First-principles data

amorphous phase of InGaZnO$_4$ (3 K/ps quench), O atom (bonded to 2 In, 1 Ga and 1 Zn; 3.90 Å from the defect) at an O vacancy holding one H (charge -1; as H on metal; the missing O was bonded to 2 In, 1 Ga and 1 Zn; nearest metals In at 1.3 Å, In at 2.1 Å, Ga at 2.3 Å, Zn at 2.7 Å and Ga at 3.4 Å) / HSE06 on r2SCAN geometries (remark: such values missed their lab check; a learned potential made the glass; metals trap two of the electrons, and in HSE06 such forms are almost never as stable as charge +1) / C_Q(¹⁷O): -3.49 MHz